| formula | case | method | remark | electron affinity [eV] |
|---|---|---|---|---|
| S5 Se1 Sn3 | two-dimensional structure | optB86b-vdW | doubtful | 5.3 |
| In2 S3 Sc2 Se1 Te2 | two-dimensional structure | DFT (LDA) | doubtful | 5.5 |
| Sb2Se2Te | sheet, -1.5% biaxial strain in its plane | DFT (LDA) | doubtful | 4.6 |
| ordered GeSe0.5Te0.5 | two-dimensional structure, ΔL/L_0 = +2% along the in-plane direction orthogonal to a shortest lattice vector, other dimensions clamped | rev-vdW-DF2 | - | 3.9 |
| ordered WS1.5Se0.5 | two-dimensional structure | DFT-PBEsol | doubtful | 3.5 |
| ordered W0.5Mo0.5Se2 | two-dimensional structure | DFT-PBE | - | 3.5 |
| Te2 W1 | two-dimensional structure | DFT-PBEsol | - | 3.6 |
| In2 Sb1 Sc1 Se2 Te4 | two-dimensional structure, cell parameters taken from Bi2ScSbSe2Te4 | DFT-PBEsol | doubtful | 5.2 |
| W2Mo2S5Se3 | sheet | PBEsol+SOC | doubtful | 3.9 |
| Hf3 S4 Se2 | two-dimensional structure | DFT-PBEsol | - | 5.1 |
| Bi2Te3 | sheet, +1% biaxial strain in its plane | DFT-PBE | - | 4.6 |
| Bi1 Sb1 Se1 Te2 | two-dimensional structure | DFT-r2SCAN | doubtful | 4.5 |
| CaCdCl4 | sheet | DFT-r2SCAN | - | 3.7 |
| Br6 Pb1 Zr1 | two-dimensional structure, under an in-plane biaxial strain of +3% | DFT-r2SCAN | - | 4.3 |
| Pt1 Se2 | two-dimensional structure, uniaxial strain of +0.5% in the sheet plane, transverse to the shortest primitive vector | DFT-r2SCAN | - | 4.4 |
| Ga3 S1 Se2 | two-dimensional structure | HSE06@PBE | - | 3.6 |
| S3 Sb2 | two-dimensional structure, uniaxial strain of +2% in the sheet plane, transverse to the shortest primitive vector | DFT-PBEsol | - | 4.2 |
| Hf2 Pt1 S5 Se1 | two-dimensional structure, uniaxial strain of +2% in the sheet plane, transverse to the shortest primitive vector | BLYP | doubtful | 4.6 |
| ordered SnS0.5Se0.5 | two-dimensional structure | DFT-HSE06 | doubtful: the k-points may have missed a band edge, or a crossing of bands | 2.9 |
| Ge1 Sb2 Te4 | two-dimensional structure, uniaxial strain of +2% parallel to the shortest primitive vector | DFT-PBE | doubtful | 4.4 |
| ordered GeAs0.5P0.5 | two-dimensional structure, under an in-plane biaxial strain of +3% | DFT-PBE | doubtful | 4.1 |
| WMoO6 | sheet | SCAN | doubtful | 7.6 |
| ScAsSe2Te | sheet | PW91 | doubtful | 4.4 |
| Bi2 O1 S2 | two-dimensional structure | HSE06@PBE | - | 4.1 |
| Cl2 Co1 | two-dimensional structure | DFT-PBE | - | 5.9 |
| Br2 Cr1 Ga1 S2 | two-dimensional structure | RPBE | - | 5.7 |
| SnO | sheet, +0.75% uniaxial strain in its plane, at right angles to a shortest lattice vector | DFT (LDA) | - | 2.7 |
| ordered WSe1.5S0.5 | two-dimensional structure, uniaxial strain of +1% parallel to the shortest primitive vector | HSE06@PBE | - | 3.4 |
| Br6 Gd1 Y1 | two-dimensional structure | DFT-PBE | - | 5.2 |
| Hf1 S1 Se1 | two-dimensional structure | DFT-PBEsol | - | 5.1 |
| Br1 Ge2 P1 | two-dimensional structure, under an in-plane biaxial strain of +2% | DFT-r2SCAN | - | 4.4 |
| I1 Te1 Y1 | two-dimensional structure | DFT-PBEsol | doubtful | 4.3 |